{"formula": "ion-pair production in the gas phase (e + GaCl2(OH) → GaCl2⁺ + OH⁻ + e)", "xc": "CCSD(T)//ωB97X-D3(BJ)", "remark": "not checked against measurements", "thermochemical threshold energy at 0 K [eV]": 10.69}
{"formula": "amorphous ternary oxide containing indium and gallium in a mole ratio of 1 to 1", "case": "Ga atom (bonded to 4 O at 1.85 to 1.88 Å), defect-free, quenched sample 3", "xc": "r2SCAN with semicore states", "remark": "such values missed their lab check; a learned potential made the glass", "quadrupole coupling C_Q of ⁷¹Ga [MHz]": 13.1}
{"formula": "CF3COOH adsorbate on the clean (111) surface of iridium", "case": "coverage 0.98 per nm², intact", "xc": "rev-vdW-DF2", "shortest bond from adsorbate C to surface Ir [Å]": 2.12}
{"formula": "Ir(CH2CHCH)(CO)3 adsorbate on the Al/Ir-terminated IrAl(110) facet", "xc": "optB88-vdW//rev-vdW-DF2", "remark": "the same calculation in rev-vdW-DF2 missed its lab check", "formation energy (against Ir(s), CH4(g), H2O(g) and H2(g)) [eV]": 6.64}
{"formula": "alpha-cristobalite SiO2 (101) surface carrying 4.9 × 10¹⁴ single silanols/cm²", "case": "band of the antisymmetric C-H stretch of CH3 bonded to N (the lower in wavenumber of 2 such; 2 modes per cell) at the reacting site after the step O-H* + SiMe2(NMe2)2 → O-SiMe2(NMe2)* + HNMe2, 1.6 nm² cell", "xc": "rev-vdW-DF2", "remark": "not checked against measurements; the product may have lower forms", "infrared intensity (per cell, field normal to the surface) [km/mol]": 11}
{"formula": "an O vacancy near the interface of HfO2/SiO2 on Si(001)", "case": "1.6 Å into the amorphous SiO2 from interface 2, the first interface of SiO2 with HfO2, at a site bonded to 2 Si", "xc": "HSE06 hybrid DFT", "remark": "one site in one model", "net spin moment (charge state 0) [μB]": 0.00, "shortest distance across the vacancy, Si-Si (charge state 0) [Å]": 2.38}
{"formula": "amorphous InGaZnO4 (cooled at 270 K/ps)", "case": "O atom (neighbours Ga at 1.88 Å (which has 5 O), In at 2.15 Å (5 O), Ga at 2.15 Å (5 O); 2.63 Å from the defect) at an O vacancy holding one H (charge +1; as H on metal; the missing O was bonded to 1 In, 1 Ga and 2 Zn; nearest metals Ga at 1.9 Å, In at 2.2 Å, Zn at 2.3 Å, Zn at 2.5 Å and Zn at 3.6 Å)", "xc": "r2SCAN meta-GGA", "remark": "not checked against measurements; a learned potential made the glass; includes a lasting rearrangement of the glass; without the cell's charged background, about 0.2 eV higher per unit of positive charge; with the core hole its sign may differ", "initial-state O 1s binding-energy shift (relative to its element's mean in the defect-free film) [eV]": -0.02, "initial-state O 1s binding-energy shift (relative to the same atom without the defect) [eV]": 0.46}
{"formula": "cubic diamond (carbon)", "case": "Co at an interstitial site", "xc": "HSE06 hybrid DFT", "distance from the Co atom to its nearest neighbour, C (charge +1) [Å]": 1.72, "distance from the Co atom to its nearest neighbour, C (charge 0) [Å]": 1.68, "distance from the Co atom to its nearest neighbour, C (charge -1) [Å]": 1.72}
{"formula": "otherwise H-terminated Si(110)", "case": "band of the wag of SiH2 bonded to Ge and Si (one mode per cell) at the reacting site after the step Si2H6(g) → Si2H5* + H* (at two bonded surface atoms (bare Ge and bare Ge)), 1.3 nm² cell", "xc": "DFT (PBEsol)", "remark": "not checked against measurements; the product may have lower forms", "infrared intensity (per cell, field normal to the surface) [km/mol]": 60}
{"formula": "*CH3F → *CH3 + *F on the Co/Si-terminated CoSi(100) facet", "xc": "harmonic transition-state theory on r2SCAN+rVV10//rev-vdW-DF2", "remark": "the same calculation in rev-vdW-DF2 missed its lab check on barriers; the slab's lower magnetic state isn't used", "log10 of the forward rate constant in s⁻¹ (200 °C)": 2.7, "log10 of the forward rate constant in s⁻¹ (300 °C)": 4.2, "log10 of the forward rate constant in s⁻¹ (400 °C)": 5.3, "log10 of the backward rate constant in s⁻¹ (300 °C, per site at unit coverages)": -11.7, "log10 of the reaction probability per collision from the gas (300 °C)": -6.7}
{"formula": "gas-phase dissociative ionization e⁻ + GaMe2(OtBu) → GaMe2⁺ + OtBu + 2 e⁻", "xc": "PBE0-D3(BJ)//ωB97X-D3(BJ)", "remark": "not checked against measurements", "thermochemical threshold energy at 0 K [eV]": 9.84}
{"formula": "Mo(110), with half a layer of O in threefold hollows (2×1)", "case": "surface Mo atom (bonded to O and 10 Mo, and to C of the adsorbate; 1.0 Å below the adsorbate-free surface's top heavy atom) beside reacted InMe3 (split into CH3In (on Mo) and 2 × CH3 (on Mo)), coverage 0.89 per nm²", "xc": "r2SCAN+rVV10", "remark": "other products may be lower", "bond length Mo-O [Å]": 2.07, "shortest bond length Mo-Mo [Å]": 2.56, "longest bond length Mo-Mo [Å]": 3.24, "bond length Mo-C (to the adsorbate) [Å]": 2.26}
{"formula": "4H-SiC (P63mc) with N on 1.56% of the Si sites (7.6×10²⁰ cm⁻³)", "case": "periodic array of neutral dopants, site beside 4 C (quasi-cubic), at the undoped r2SCAN lattice, site symmetry m, no spin-orbit coupling", "xc": "HSE06 on r2SCAN geometries", "remark": "not checked against measurements; another form is close in energy, and other methods may prefer it; the valence band edge is ill-defined", "computed mean energy of the second-lowest minority-spin impurity band in the gap (above the valence band edge) [eV]": 2.68, "computed bottom of the second-lowest minority-spin impurity band in the gap (above the valence band edge) [eV]": 2.41, "computed top of the second-lowest minority-spin impurity band in the gap (above the valence band edge) [eV]": 2.83, "filling of the second-lowest minority-spin impurity band in the gap [%]": 0.0, "share on N of the second-lowest minority-spin impurity band in the gap [%]": 24, "share on N's neighbors of the second-lowest minority-spin impurity band in the gap [%]": 31}
{"formula": "polar Pca2₁ phase of ZrO2 with 6.25 cat.% Ti", "case": "(001) film at +3% biaxial strain, one quasi-random Zr30Ti2O64 cell, uniform polarization reversal with oxygen crossing the cation planes, through Pbcm", "xc": "HSE06 on r2SCAN+rVV10 geometries", "computed band gap (at the transition state) [eV]": 4.23}
{"formula": "hydroxylated α-Al2O3(0001), with 15.3 bridging OH per nm²", "case": "Hf atom (in Cl2Hf; bonded to 2 Cl, and to 4 O of the surface) of the adsorbed product of the step O-H* + O-HfCl3* → (O)2HfCl2* + HCl (earlier: HfCl4 binds at O-H and loses Cl as HCl), coverage 0.73 per nm²", "xc": "r2SCAN ΔSCF on r2SCAN+rVV10 geometries", "remark": "not checked against measurements; the product may have lower forms; less sure for a transition metal in a compound", "core-level Hf 4f7/2 binding-energy shift (relative to Hf bonded to 4 Cl in gaseous HfCl4) [eV]": -3.72, "initial-state part of the Hf 4f7/2 shift (relative to Hf bonded to 4 Cl in gaseous HfCl4) [eV]": -2.90, "final-state (screening) part of the Hf 4f7/2 shift (relative to Hf bonded to 4 Cl in gaseous HfCl4) [eV]": -0.82}
{"formula": "wurtzite Al0.67Sc0.33N with Zn on 6.25% of the cation sites and compensating vacancies on 2.08% of the N sites", "case": "stress-free, one quasi-random Al29Sc16Zn3N47 cell", "xc": "r2SCAN+rVV10", "volume per cation site [Å³]": 23.26, "c/a ratio": 1.528, "mean internal parameter u": 0.3971}